Task: estimate the rev-vdW-DF2 result for the band of the antisymmetric deformation of CH3 bonded to N (2 modes per cell) at the reacting site after the step (O)2Hf(NEtMe)2* + H2O → (O)2Hf(NEtMe)(OH)* + HNEtMe (earlier: Hf(NEtMe)4 binds at O-H and loses NEtMe as HNEtMe, then the grafted group loses NEtMe as HNEtMe to another O-H) on OH-terminated amorphous SiO₂ (4.1 OH nm⁻²) (1.5 nm² surface cell) (remark: such values missed their lab check in r2SCAN+rVV10; one small patch, and a learned potential made the glass; the product may have lower forms).
Answer: harmonic vibrational frequency (intensity-weighted average) 1433 cm^-1